First-principles data

monoclinic Ba5SnS6 (010) (C2/m), 19.9 Å film
functional: SCAN+rVV10
remark: doubtful: it includes the strain energy of another functional's geometry
surface energy σ: 0.7 J/m2

hexagonal SrPdSb (11-20) (P63/mmc), 9.0 Å film
functional: HISS
remark: doubtful: it includes the strain energy of another functional's geometry
surface energy σ: 0.9 J/m2